Compound, Space group, Case, Theory, Remark, Defect formation energy [eV]
MgZnSSe, No. 186, "V_S^0 center, 32-atom cell, chemical potentials of the pure elements", HSE06, doubtful: it includes the strain energy of another functional's geometry, 4.11
Ca2Au4InAl3, No. 115, "V_Al^0 center (5-fold site), 30-atom cell, chemical potentials of the pure elements", PET-OMat-S (machine-learned potential), -, 1.23
Zr3N, No. 167, "V_Zr^0 center, 32-atom cell, N-rich growth conditions", HSE06, doubtful: it includes the strain energy of another functional's geometry, 2.66
Ba6Ga5O, No. 167, "V_Ba^0 center, 24-atom cell, chemical potentials of the pure elements", SOGGA11, doubtful: it includes the strain energy of another functional's geometry, 0.57
Ni4Zn, No. 166, "V_Zn^0 center, 35-atom cell, Ni-rich growth conditions", SOGGA11, doubtful: it includes the strain energy of another functional's geometry, -0.02
NiAgS4, No. 13, "V_S^0 center (site 2 of 2), 24-atom cell, chemical potentials of the pure elements", PBEsol, -, 1.05
ordered Hf0.2Ti0.8C, No. 139, "V_Ti^0 center (site 2 of 2), 50-atom cell, chemical potentials of the pure elements", PET-OMat-S (machine-learned potential), doubtful: the cell's symmetry or starting geometry may have kept it from a lower structure, 8.43
ScPbIO6, P312, "neutral F interstitial, 27-atom cell, from the pure elements", WC, doubtful: it includes the strain energy of another functional's geometry, -1.11
Nb2Pt3S6Se4, P3m1, "neutral S vacancy (site 1 of 6), 45-atom cell, from the pure elements", HSE06+D3(BJ), doubtful: it includes the strain energy of another functional's geometry, 2.11
ZrIrAs, No. 157, "As_Ir^0 center, 27-atom cell, chemical potentials of the pure elements", PBEsol+SOC, -, 1.63
BaSrGa4O8, No. 44, "Cu_i^0 center, 28-atom cell, chemical potentials of the pure elements", PBEsol+D3(BJ), doubtful: it includes the strain energy of another functional's geometry, 2.52
PbGe2Br6, No. 166, "Li_i^0 center, 36-atom cell, chemical potentials of the pure elements", LDA, doubtful: it includes the strain energy of another functional's geometry, -0.74
Pt5InBi, No. 123, "Pt_Bi^0 center, 28-atom cell, chemical potentials of the pure elements", PET-OMAD-S (machine-learned potential), -, 1.08
CaMg14Zr, No. 123, "V_Mg^0 center (site 1 of 5), 32-atom cell, chemical potentials of the pure elements", SevenNet-l3i5 (machine-learned potential), -, 0.98
Y6ScAlN8, No. 10, "Sc_Y^0 center (site 1 of 4), 32-atom cell, chemical potentials of the pure elements", PBEsol, -, -0.33
W3MoS6Se2, No. 187, "Se_S^0 center (site 3 of 3), 36-atom cell, chemical potentials of the pure elements", r2SCAN, doubtful: it includes the strain energy of another functional's geometry, 0.41
PdNb2Se6, C2/m, "neutral Se vacancy (site 3 of 3), 27-atom cell, from the pure elements", r2SCAN, doubtful: it includes the strain energy of another functional's geometry, 1.63
Ti2Mo2S5Te3, No. 156, "V_S^0 center (site 4 of 5), 36-atom cell, chemical potentials of the pure elements", HSE06, doubtful: it includes the strain energy of another functional's geometry, 3.15
HfNbMo2N4, No. 156, "V_Mo^0 center (site 1 of 2), 32-atom cell, chemical potentials of the pure elements", r2SCAN, -, -0.94
Hf2SnS6, -, "neutral Hf vacancy in a sheet, 36-atom cell, from the pure elements", HSE06, -, 7.56
Ge7Si4C, No. 8, "V_Si^0 center (site 3 of 4), 36-atom cell, chemical potentials of the pure elements", PET-OMAD-S (machine-learned potential), -, 1.85
Pt2Pd13, P-1, "neutral Pd vacancy (site 6 of 7), 30-atom cell, Pd-rich", HSE06, doubtful: it includes the strain energy of another functional's geometry, 1.15
V3Ag2SbS6, P-62m, "neutral V vacancy, 36-atom cell, from the pure elements", r2SCAN, -, 4.97
Ba2Au5Ge3, No. 115, "V_Au^0 center (site 3 of 4), 30-atom cell, chemical potentials of the pure elements", r2SCAN, -, 0.95
Mg3PdGa2Al3, No. 157, "V_Mg^0 center, 27-atom cell, chemical potentials of the pure elements", rSCAN, doubtful: it includes the strain energy of another functional's geometry, 1.47
TiHf2C2N, No. 156, "V_Ti^0 center, 24-atom cell, chemical potentials of the pure elements", r2SCAN+SOC, -, 6.62
NaAuS2O8, No. 14, "V_Na^0 center, 48-atom cell, chemical potentials of the pure elements", r2SCAN, -, 6.26
K2VFCl4, No. 123, "v_V^0 center, 32-atom cell, chemical potentials of the pure elements", SOGGA, doubtful: it includes the strain energy of another functional's geometry, 4.78
MgCu9In2, No. 12, "V_Cu^0 center (site 2 of 3), 36-atom cell, chemical potentials of the pure elements", HSE06, doubtful: it includes the strain energy of another functional's geometry, 0.77
NiCu2Al, Cm, "neutral Al vacancy, 36-atom cell, from the pure elements", LDA, doubtful: it includes the strain energy of another functional's geometry, 1.42
BaZnGa, No. 62, "V_Ga^0 center, 24-atom cell, chemical potentials of the pure elements", r2SCAN, -, 0.87
Ag2CrO2, P-3m1, "neutral Cr vacancy, 35-atom cell, from the pure elements", HSE06, doubtful: it includes the strain energy of another functional's geometry, 7.17